First-principles data

An O atom (bonded to 1 Ga and 2 Zn; 2.85 Å from the defect) at an O vacancy (charge +2; the missing O was bonded to 3 In; nearest metals In at 2.2 Å, In at 2.3 Å, In at 2.4 Å, Zn at 2.8 Å and Ga at 3.4 Å) in amorphous InGaZnO₄ generated with a cooling rate of 3 K/ps was studied in LAK on r2SCAN geometries (remark: such values missed their lab check; a learned potential made the glass; includes a lasting rearrangement of the glass), where its ¹⁷O quadrupolar coupling constant C_Q equals 3.80 MHz.